Simulation summary

Task: estimate the a collision-limit estimate on r²SCAN-D4//PBE0-D3(BJ) result for the gas-phase reaction BH2Et → BH2 + Et (remark: not checked against measurements).
Answer: log10 of an upper bound on the high-pressure rate constant in s⁻¹ at 200 °C -24.9, log10 of an upper bound on the high-pressure rate constant in s⁻¹ at 300 °C -17.3 and log10 of an upper bound on the high-pressure rate constant in s⁻¹ at 400 °C -11.9

Task: estimate the r²SCAN+rVV10 result for one CH4 molecule in amorphous SiO2 of low density (at one cell's bottleneck, in a ring of 9 Si and 9 O atoms, centred 2.62 Å from the nearest atom of the undisturbed glass, closest contact H to O 2.24 Å, at the transition state) (remark: the glass is a bond-switching model).
Answer: highest harmonic frequency of the guest (host atoms fixed) 3210 cm-1, rigid-host harmonic frequency ω of guest mode 2 (in descending order of frequency) 3170 cm-1, 3rd largest harmonic wavenumber of the guest species with the host immobilized 3130 cm-1, rigid-host harmonic frequency ω of guest mode 4 (in descending order of frequency) 3030 cm-1, rigid-host harmonic frequency ω of guest mode 5 (in descending order of frequency) 1550 cm-1 and rigid-host harmonic frequency ω of guest mode 6 (in descending order of frequency) 1540 cm-1

Task: estimate the r²SCAN+rVV10 result for initially bare C-type (bixbyite) In2O3(111) after HBr adsorption to a surface coverage of 3.4 per square nanometer (1.78 nm² cell).
Answer: total number of ruptured back bonds in the cell 0.0

Q: What does ωB97M-V//ωB97X-D3(BJ) give for gaseous TaOI (name: iodooxotantalum) (remark: the singlet is spin-contaminated, so the true gap may differ much; a ground state's spin is unsure)?
A: The triplet-to-singlet electronic energy change is 0.02 eV.

Task: estimate the transition-state theory on rev-vdW-DF2//r²SCAN+rVV10 result for the reaction Mo(NtBu)2(NMe2)2 → Mo(NtBu)2(NMe2)* + NMe2* (Mo(NtBu)2(NMe2)2 = bis(tert-butylimido)bis(dimethylamido)molybdenum) at a full inhibitor layer of butanethiol (bound by BuSH → C4H9S* + ½ H2; 5.6 per nm²) on clean (100) surface of TiN (1.78 nm² cell, gas at 10 Pa) (remark: not checked against measurements; a surface atom is drawn up, over an unknown barrier; from a constrained structure, not a true saddle; its electronic state is in doubt; the final products' energy is unknown; the reference layer relaxed to a lower form; with estimated vibrations).
Answer: log10(r_net / s⁻¹) per site at 150 °C, competing reactions neglected -78.8, log10(r_net / s⁻¹) per site at 250 °C, competing reactions neglected -65.1 and log10(r_net / s⁻¹) per site at 350 °C, competing reactions neglected -55.8

Q: What does r²SCAN on HSE06 geometries give for O-site C (C(O)) in baddeleyite (zirconia) (charge +1, spin 1/2, on the O site with 3 Zr at a mean 2.09 Å, about C1 symmetry, nucleus: C with 1 O at 1.38 Å and 3 Zr at 2.28 to 2.50 Å, part of the defect and with the most spin) (remark: this charge is never the stable one; in a test radical the isotropic part was over 25% off the all-electron value)?
A: The isotropic ¹³C hyperfine coupling constant is 116 MHz and the ¹³C anisotropic hyperfine parameter b (A∥ = a + 2b) is 60.3 MHz.

Task: estimate the B2GP-PLYP-D3(BJ)//ωB97X-D3(BJ) result for the gas-phase dissociative ionization e⁻ + HfCp2Cl2 → HfCp2Cl⁺ + Cl + 2 e⁻ (remark: not checked against measurements).
Answer: thermochemical onset at 0 K 10.58 eV

Task: estimate the LAK on r²SCAN geometries result for an O atom (bonded to 1 In and 2 Ga; 3.98 Å from the defect) at an O vacancy holding two H (charge +2; as one H on metal and a hydroxyl; the missing O was bonded to 2 In and 2 Ga; nearest metals Ga at 1.8 Å, In at 2.0 Å, Ga at 2.4 Å, In at 2.6 Å and In at 3.7 Å) in amorphous InGaZnO4 generated with a cooling rate of 270 K/ps (remark: such values missed their lab check; a learned potential made the glass).
Answer: ¹⁷O C_Q 5.17 MHz

Task: estimate the ωB97M-V//ωB97X-D3(BJ) result for gaseous BH2(NH3)⁻ (in loosely held pieces, anion of: amminedihydridoboron).
Answer: multiplicity of the most stable spin state 1

Q: What does harmonic transition-state theory on r²SCAN+rVV10//rev-vdW-DF2 give for the reaction Al(CH3)2Cl* + TiCl4* → Al(CH3)2Cl2* + TiCl3* on Al-terminated Al3Ti(110) (remark: the same calculation in rev-vdW-DF2 missed its lab check on barriers; may include the slab's own magnetism; close to its periodic image, so may depend on the cell's size)?
A: The log₁₀(k_−1/s⁻¹), reverse step, per site with θ = 1 for each reacting adsorbate, T = 300 °C is 2.6.

Task: estimate the r²SCAN+rVV10 result for AlN (wurtzite), La content 16.7% of all cation sites, La in alternate (0001) layers only (stress-free, Al40La8N48 cell, single domain) (remark: not checked against measurements).
Answer: piezoelectric tensor element e33 1.11 C m⁻², piezoelectric tensor element e31 -0.48 C m⁻², piezoelectric tensor element e15 -0.57 C m⁻² and thin-film piezoelectric stress constant e31,f (clamped) -0.83 C m⁻²

Q: What does LAK on r²SCAN geometries give for an O atom (bonded to 2 In and 2 Zn; 3.69 Å from the defect) at interstitial H (charge -1; as H on metal; nearest metals Zn at 1.6 Å, Zn at 1.6 Å, In at 2.7 Å, Zn at 3.1 Å and Zn at 3.2 Å) in amorphous oxide with a metal composition of In:Ga:Zn = 1:3:6 (remark: such values missed their lab check; a learned potential made the glass; usually not the lowest form at this charge; includes a lasting rearrangement of the glass)?
A: The ¹⁷O C_Q is -3.01 MHz.

Q: What does scalar-relativistic ωB97M-V give for an isolated system of one neutral lithium atom and one neutral cobalt atom (lowest electronic state found, head-on collision, by centre-of-mass energy) (remark: not checked against measurements)?
A: The minimum approach distance at an energy of 1000 eV is 0.260 Å and the minimum approach distance at an energy of 3000 eV is 0.1512 Å.

Task: estimate the a collision-limit estimate on CCSD(T)//PBE0-D3(BJ) with Lindemann falloff result for the gas-phase reaction CHICO → CHI + CO (remark: not checked against measurements; a ground state's spin is unsure).
Answer: common logarithm of an upper bound to k in s⁻¹ at 300 °C, N2 bath gas at 100 Pa -10.2

Task: estimate the r²SCAN+rVV10 result for cubic rocksalt (B1) ZnO with 58.3% magnesium substitution on the cation sublattice (stress-free, one quasi-random Mg28Zn20O48 cell) (remark: this method missed its lab check).
Answer: total energy relative to the wurtzite structure -89.2 meV per formula unit

Q: What does HSE06 on r²SCAN geometries give for an O atom (bonded to 4 In; 3.81 Å from the defect) at an O vacancy holding one H (charge +1; as H on metal; the missing O was bonded to 3 In and 1 Ga; nearest metals Ga at 2.0 Å, In at 2.3 Å, In at 2.4 Å, In at 2.5 Å and In at 2.9 Å) in amorphous oxide with a metal composition of In:Ga:Zn = 3:1:1 (remark: such values missed their lab check; a learned potential made the glass)?
A: The ¹⁷O C_Q is -2.42 MHz.